DFT results

According to r2SCAN, a (100) slab of Mo$_{10}$W (C2/m, no. 12) (9.5 Å film) has a D(E) averaged from about 0.2 eV below to about 0.2 eV above E$_{F}$ of 0.765 states/eV per atom.

According to PBEsol, a (010) slab of Ba$_{4}$SbS$_{2}$ (Cmcm, no. 63) (14.6 Å film) has a D(E) averaged from about 0.2 eV below to about 0.2 eV above E$_{F}$ of 0.641 states/eV per atom.

At the PBEsol level, Al$_{6}$Cu$_{2}$Ru (P$\bar{3}$m1, no. 164) (remark: doubtful) shows a D(E) averaged from about 0.2 eV below to about 0.2 eV above E$_{F}$ of 0.384 states/eV per atom.

At the LDA level, a (001) slab of MnCuSrTe$_{3}$ (P2$_{1}$/m, no. 11) (9.0 Å film) shows a D(E) averaged from about 0.2 eV below to about 0.2 eV above E$_{F}$ of 0.488 states/eV per atom, a spin polarisation in the vicinity of the Fermi level of 83.17 % and a highest spin magnetic moment among all atomic sites of 4.013 μB.

According to LDA, a (010) slab of Ga$_{3}$ZnY$_{4}$ (Imm2, no. 44) (10.7 Å film) has a D(E) averaged from about 0.2 eV below to about 0.2 eV above E$_{F}$ of 1.121 states/eV per atom.

According to r2SCAN, a (101) slab of tetragonal iron disilicide (4.8 Å film) has a D(E) averaged from about 0.2 eV below to about 0.2 eV above E$_{F}$ of 0.417 states/eV per atom.

At the r²SCAN+SOC level, the (010) surface of PdTeSe (P21/m) (5.9 Å film) shows a D(E) averaged from about 0.2 eV below to about 0.2 eV above E$_{F}$ of 0.462 states/eV per atom.

According to r2SCAN, a (101) slab of NiPd$_{4}$Mg$_{5}$ (P4/mmm, no. 123) (11.8 Å film) (remark: doubtful) has a D(E) averaged from about 0.2 eV below to about 0.2 eV above E$_{F}$ of 0.413 states/eV per atom.